Computed values

stack of HfO2 on Ga-terminated GaAs(001), interface 1, the upper cation-terminated (001) face of GaAs against HfO2; r2SCAN (remark: one small model of the interface; the same calculation in HSE06 missed its lab check); energy by which the VBM of amorphous HfO$_{2}$ lies below the VBM of GaAs 1.65 eV; height of the amorphous HfO$_{2}$ conduction band edge above that of GaAs 1.94 eV
am-InGaZnO$_{4}$, O atom (bonded to 1 Ga and 2 Zn; 3.38 Å from the defect) at an O vacancy (charge 0; the missing O was bonded to 2 In, 1 Ga and 1 Zn; nearest metals In at 1.9 Å, Zn at 2.0 Å, Ga at 2.0 Å, In at 2.1 Å and Zn at 3.3 Å); LAK on r2SCAN geometries (remark: such values missed their lab check; a learned potential made the glass); ¹⁷O quadrupole coupling constant (C_Q) 4.44 MHz
dissociation AlH(acac)* → AlH* + acac* on the Al/Rh-terminated RhAl(110) surface, acac: acetylacetonate; RPBE//rev-vdW-DF2 (remark: the saddle has no imaginary mode on a rigid slab; DFT didn't follow the whole path); intrinsic activation energy of the surface step, from the adsorbed reactant 3.15 eV
wz-GaN with a cation-site In concentration of 8.33%, (0001) film at +2% biaxial strain, one quasi-random Ga44In4N48 cell, single domain; r2SCAN (remark: the same calculation in r2SCAN+rVV10 missed its lab check); effective thin-film piezoelectric coefficient d$_{33}$,f (substrate-clamped, along the surface normal) 3.03 pm/V
bare TiN (100) substrate, surface Ti atom (bonded to 5 N, and to Cl of the adsorbate; level with the adsorbate-free surface's top heavy atom) beside the adsorbed product of the step SiMe3Cl → SiMe3* + Cl*, coverage 0.86 per nm²; r2SCAN on r2SCAN+rVV10 geometries (remark: the product may have lower forms); Bader charge on Ti in the ground state 1.91 e; final-state Bader charge of Ti, including the core-hole charge 1.53 e
bare Ru(0001), ordered monolayer of the phosphonic acid C6H7O3P (R-PO(OH)2 → RPO3* + H2, R = phenyl), 3.97 molecules per nm², 2 per cell; rev-vdW-DF2 (remark: this kind of calculation missed its lab check; such changes were mostly too negative); ΔWF upon coating -1.34 eV
OH-terminated amorphous SiO$_{2}$ (4.1 OH nm⁻²), reaction O-[C3H9Si]* + MoCl5 → O-MoCl4* + [C3H9Si]Cl at a full inhibitor layer of (dimethylamino)trimethylsilane (bound by SiMe3(NMe2) + H* → SiC3H9* + C2H7N; 2.8 per nm²), 1.45 nm² cell, gas at 10 Pa; transition-state theory on r2SCAN+rVV10 (remark: not checked against measurements; one patch of a glass that a learned potential made; the slab has a lower form; with estimated vibrations); log₁₀ of the net reaction rate per surface site (s⁻¹) at 250 °C, side reactions ignored -12.0; log₁₀ of the net reaction rate per surface site (s⁻¹) at 400 °C, side reactions ignored -9.5; log₁₀ of the net reaction rate per surface site (s⁻¹) at 550 °C, side reactions ignored -7.8
*CH$_{3}$C(CH)NH$_{2}$ → *CH$_{3}$C(C)NH$_{2}$ + *H over Co(0001); optB88-vdW//rev-vdW-DF2 (remark: the same calculation in rev-vdW-DF2 missed its lab check); intrinsic activation energy of the surface step, from the adsorbed reactant 0.49 eV
YNi$_{12}$B$_{6}$ (space group R$\bar{3}$m), r2SCAN structure; LAK; average Fermi velocity 3.07 ×10⁵ m/s
wurtzite CdSe (space group P63mc), P on Cd's site; r2SCAN+rVV10 with HSE06 band edges; lowest thermodynamically stable charge state 0.00 e
Si(OH)$_{3}$-OSiH$_{3}$ cluster model of SiO$_{2}$ at the first transition state of silicon–oxygen bond scission by NH$_{2}$O⁻ in water, 3 further explicit waters, etchant at 1 mol/L, associative path; at this point: Si-O forms; ωB97M-V/SMD//B3LYP-D4; WBI(Si–O_leaving) 0.62; IAO-derived charge of the silicon center 1.87 e; leaving O atom charge (IAO) -1.04 e; Wiberg bond order of the Si–O bond being formed 0.24
gaseous NbCl4(SMe)⁻, doublet, anion of: tetrachloro(methanethiolato)niobium; ωB97X-D3(BJ); highest Hirshfeld spin population among the chlorine atoms 0.07; Hirshfeld spin population on the methanethiolato ligand 0.05
HfO$_{2}$ on InGaZnO$_{4}$ (both amorphous), In atom (bonded to 4 O at 2.03 to 2.17 Å; 2.6 Å into the amorphous InGaZnO4 from the interface) in a stack; HSE06 (remark: one small model of the interface); In IAO charge (ground state) 1.15 e
ordered In$_{0.75}$Al$_{0.25}$As (space group P$\bar{4}$3m), Cr atom occupying an In lattice site, an ordered alloy; HSE06 (remark: this method missed its lab check on levels); ZPL energy for hole capture by the -1 charge state 0.54 eV; reorganisation energy λ for hole capture by a centre of charge -1 0.18 eV; mean energy of the phonons coupled to hole capture by a centre of charge -1 22 meV; S (Huang–Rhys, lower bound) for h⁺ capture at q = -1 8.1; classical nonradiative hole-trapping barrier (defect charge -1 before capture) 0.18 eV; photoluminescence peak energy for radiative recombination of a valence-band hole with the defect in charge state -1 0.36 eV
the gas-phase dissociation ReO2(NMe2)⁻ → ReO2 + NMe2⁻; ωB97M-V//ωB97X-D3(BJ) (remark: not checked against measurements); dissociation energy D_0 5.39 eV
Hf$_{0.5}$Zr$_{0.5}$O$_{2}$:Gd,Ge (P21/c monoclinic), Gd on 6.25% and Ge on 3.12% of cation sites, compensating vacancies on 1.56% of O sites, stress-free, one quasi-random Zr15Hf14Gd2GeO63 cell; HSE06 on r2SCAN+rVV10 geometries (remark: not checked against measurements); E − E_Pca2_1 -53.0 meV per formula unit
the aqueous equilibrium [TeO(HO2)(OH)4]⁻ ⇌ [TeO2(HO2)(OH)3]²⁻ + H⁺, ligand, in any protonation state: peroxide; r2SCAN-D4/SMD//B3LYP-D4 with no outer waters and a literature proton hydration energy (remark: the same calculation in ωB97M-V/SMD missed its lab check; the method's mean absolute error on like measurements is 4.0 log units); pK_a at 25 °C 12.5
the reaction TaH2* → TaH* + H* on N-terminated ε-TaN(10-11); harmonic transition-state theory on optB88-vdW//rev-vdW-DF2 (remark: the same calculation in rev-vdW-DF2 missed its lab check on barriers; no saddle, as the path falls straight to the products); log10(k$_{f}$/s⁻¹) at 200 °C 8.2; log10(k$_{f}$/s⁻¹) at 300 °C 9.0; log10(k$_{f}$/s⁻¹) at 400 °C 9.6; log10 of the reverse reaction rate per site in s⁻¹ at unit coverages and 300 °C 9.1
bare Mo(110), O atom (in CO; bonded to C, and to Mo of the surface) of reacted CO2 (split into O (on Mo) and CO (on Mo)), coverage 0.89 per nm²; r2SCAN on r2SCAN+rVV10 geometries (remark: other products may be lower); Bader charge on O in the ground state -1.17 e; final-state Bader charge of O, including the core-hole charge -0.77 e; Bader electrons gained by the adsorbate upon core-hole creation (overestimates the charge transfer) 0.90
CH$_{2}$C(C)NC* dissociation into CH$_{2}$CC* and CN* on the Co/Si-terminated CoSi(100) surface; RPBE//rev-vdW-DF2 (remark: not checked against measurements); ΔE of reaction with adsorbates at infinite separation 0.27 eV
the aqueous cleavage of the Si-O bond of Si(OSiH3)2F-OSiH3 (a cluster model of SiO2) by HF with H3O⁺, 3 further explicit waters, etchant at 1 mol/L, its parts already together, associative path; LC-ωPBE-D3(BJ)/SMD//B3LYP-D4 (remark: this method missed its lab check; in ωB97M-V/SMD it lies below a neighboring minimum, so is no barrier from that side); relative Gibbs energy of TS3 (Si-O scission, 25 °C, separated reactants = 0) 54.5 kJ/mol
gaseous WCl5(OH2), name: aquapentachlorotungsten; ωB97M-V//ωB97X-D3(BJ); W 5d contribution to the orbital occupied by the extra electron at the optimized anion geometry 67 %; Cl 3p contribution to the orbital occupied by the extra electron at the optimized anion geometry 29 %; r$_{rms}$ of the extra electron's orbital in the relaxed anion 1.7 angstrom
TiO$_{2}$:Al (rutile, 2 Al_Ti + 1 V_O in 12 f.u.), lowest arrangement found, stress-free, space group Pm, the ideal rutile cell's axes a ≤ b, single domain at 0 K and fixed strain; PBEsol (remark: the same calculation in r2SCAN+rVV10 missed its lab check; seems to include a switch that may be irreversible; the cell is polar, so this may be a frozen ferroelectric's response; undoped rutile TiO2 comes out much too soft); dielectric constant along c between fields of ±1 MV/cm 283; dielectric polarization induced by a c-axis bias of 1 MV/cm of the stiffer polarity 12.98 μC/cm2; stored energy density U for a 1 MV/cm field in the less polarizable sense of the c axis 4.88 J/cm³; induced polarization P$_{ind}$ at E = 1 MV/cm (along c, softer polarity) 37.03 μC/cm2; W$_{st}$ at 1 MV/cm (field along the softer of ±c) 5.15 J/cm³
Janus WSSe monolayer (Se-W-S, S facing up) on a single MoSe$_{2}$ layer in AbA CbC registry, sites lettered from the bottom, anions in capitals, strained to a common lattice; LDA (remark: not checked against measurements); energy difference ΔE with respect to the AbA BaB stacking order 38.82 meV per unit cell; vertical separation between the closest atomic planes of neighboring layers 3.262 angstrom; electrostatic potential jump from the vacuum below to the vacuum above -644.0 mV; interlayer shear mode frequency in the rigid-layer approximation 9.6 cm-1; interlayer breathing mode of rigid layers 23.6 cm-1